DFT results

When one Ar atom in compacted amorphous SiO₂ (at one cell's bottleneck, in a ring of 8 Si and 8 O atoms, centred 1.9 Å from the nearest atom of the undisturbed glass, closest contact Ar to O 2.49 Å) is calculated with r2SCAN on r2SCAN+rVV10 geometries (remark: not checked against measurements; the glass is a bond-switching model), the E_a for permeation (highest transition state on the easiest route through the glass vs. the free gas) is 1.82 eV and the migration barrier from the lowest-energy site to the highest saddle point on the most favorable path through the glass is 1.83 eV.